At the rev-vdW-DF2 level, Cu(hfac)(cod) adsorbed on Al-terminated θ-CuAl2(001) precovered with 1.6 hfac per nm² (1.83 nm² cell, cod: 1,5-cyclooctadiene, hfac: hexafluoroacetylacetonate) (remark: the surface itself rearranges; the layer rearranges into a higher form than its reference, and a lower one may exist; an adsorbed state may be short-lived; it may split as it lands) shows a closest Cu(ads)–Al(surf) contact of 2.44 Å, a closest O(ads)–Al(surf) contact of 1.82 Å, a closest C(ads)–Al(surf) contact of 2.17 Å, a d_max(Cu-C) within the adsorbate of 2.31 Å, a maximum C-C bond length within the adsorbate of 1.54 Å and a d_max(O-C) within the adsorbate of 1.42 Å.